Computed values

formula  system  functional  remark  BE(C 1s) relative to E_vac of the surface prior to adsorption (single-line experimental calibration) [eV]
dehydrated amorphous SiO2 surface exposing strained silicon atoms and bearing 1.4 free OH groups per square nanometer  C atom (in C4H8O; bonded to H, O and C, and to O of the surface) of reacted butanal (inserted into a surface Si-O bond), at a coverage of 0.69/nm²  HSE06 ΔSCF on r2SCAN+rVV10 geometries  its lab check passed, but had no case like this; one small patch, and a learned potential made the glass; the surface is metastable, as it has a lower form; other products may be lower  294.02